Computed values

(11-20)-oriented trigonal ordered Hf0.5Zr0.5Sb0.5As0.5 surface (P-3m1), 5.8-Å-thick slab | rev-vdW-DF2 | electronic DOS in a window of about ±0.2 eV centered on the Fermi energy 0.501 states/eV per atom